First-principles data

We ran rev-vdW-DF2 on Zn(acac) adsorbed on Rh(111) (acac: acetylacetonate) (remark: this method missed its lab check) and found that its formation energy referenced to solid Zn and gas-phase CH4, H2O and H2 is 3.50 eV. When the gas-phase ion-pair formation e⁻ + InMe(nBu) → In(nBu)⁺ + CH3⁻ + e⁻ is calculated with r²SCAN-D4//ωB97X-D3(BJ) (remark: not checked against measurements), the Eth (thermochemical, 0 K) is 7.94 eV. When Mg/Ti co-doped zinc-blende AlN (16.7% Mg and 16.7% Ti, as fractions of cation sites) (zero pressure, one Al32Mg8Ti8N48 SQS) is calculated with r²SCAN+rVV10, the mean qB(Al) is 2.49 e, the mean qB(Ti) is 2.02 e, the mean qB(Mg) is 1.69 e and the mean qB(N) is -2.28 e. When the reaction Al(NMe2)* + F* + HNMe2(g) → Al(NMe2)2* + HF(g) at a top Al atom (originally bonded to 4 F and 2 O) on amorphous AlOF (reconstructed surface, 1.39 nm² cell) is calculated with r²SCAN+rVV10 (remark: not checked against measurements; one site of one small amorphous model), the ΔE of ligand uptake is 0.94 eV. We ran RPBE//rev-vdW-DF2 on the reaction Ti(CH3)2* + H* → Ti(CH3)* + CH4* on N/Ti-terminated TiN(100) (remark: this method puts whole depositions too far uphill) and found that its reaction energy with each species adsorbed separately is 0.12 eV. When an In atom (neighbours O at 1.99, 2.03, 2.10 and 2.13 Å; nearest metal Zn at 3.16 Å; 2.36 Å from the defect) at an O vacancy (charge +2; the missing O was bonded to 1 In, 1 Ga and 2 Zn; nearest metals Zn at 2.1 Å, Zn at 2.2 Å, In at 2.4 Å, Ga at 2.5 Å and In at 3.0 Å) in amorphous indium gallium zinc oxide with an atomic ratio of In:Ga:Zn = 2:1:3 is calculated with HSE06 ΔSCF on r²SCAN geometries (remark: not checked against measurements; a learned potential made the glass; without the cell's charged background, about 0.2 eV higher per unit of positive charge), the In 3d chemical shift in binding energy, referenced to the average of all In sites in the defect-free film is 0.08 eV. We ran RPBE ΔSCF on r²SCAN+rVV10 geometries on a C atom (in C14H17Ru; bonded to H, 2 C and Ru, and to Ru of the surface; one of 2 alike) of the adsorbed product of the step Ru(EtCp)2 → C14H17Ru* + H* (Ru(EtCp)2 dissociates at a C-H bond of an ethyl's CH3) on Ru(0001) (clean surface) (areal coverage of 0.99 per square nanometer) (remark: its lab check passed, but had no case like this; the product may have lower forms) and found that its binding energy of the C 1s photoemission line (zero at the Fermi level, calibrated using one measured line) is 285.08 eV. When substitutional germanium neighboring an interstitial cobalt atom in Si (charge +1, spin 1, about C2v symmetry, nucleus: Si with 4 Si at 2.35 to 2.39 Å and 1 Co at 2.42 Å, 2.42 Å from the atom with the most spin, mean of 2 alike) is calculated with DD-PBE0 on HSE06 geometries (remark: the isotropic part lacks core polarization), the ²⁹Si isotropic hyperfine coupling constant is -4.75 MHz and the anisotropic ²⁹Si hyperfine constant b (A∥ = a + 2b) is 1.71 MHz. When the HCl/Ge(100) adsorption system, bare p(2×2) substrate with buckled dimers (coverage 0.78 per nm², reacted: split into Cl (on Ge) and H (on Ge), 1 Cl-H bond opened) is calculated with HSE06-D3//r²SCAN+rVV10 (remark: the same calculation in r2SCAN+rVV10 missed its lab check; other products may be lower), the reactive adsorption energy relative to the gas-phase molecule (negative = exothermic) is -1.91 eV. We ran CCSD(T)//ωB97X-D3(BJ) on gaseous Cr(OH)2 (name: dihydroxochromium) (remark: not checked against measurements) and found that its vertical ionisation energy (VIE) is 8.59 eV, its adiabatic ionization energy (AIE) is 8.00 eV, its EA_v is 0.43 eV, its adiabatic electron affinity (AEA) is 0.86 eV and its first VDE of the corresponding monoanion is 1.29 eV. When the (111) intrinsic stacking fault in Al in Fm-3m, #225 (3% tensile strain normal to the plane, including the work done against the constant normal stress) is calculated with RPBE on r²SCAN geometries (remark: not checked against measurements), the fault energy per unit area is 94.8 mJ/m². We ran optB88-vdW//rev-vdW-DF2 on SiH2F2 on the (110) surface of tungsten (remark: the same calculation in rev-vdW-DF2 missed its lab check) and found that its adsorption energy E_ads (negative = bound) is -2.13 eV and its ΔE_form with HF, SiH4 and H2 gases as the energy reference is -4.72 eV.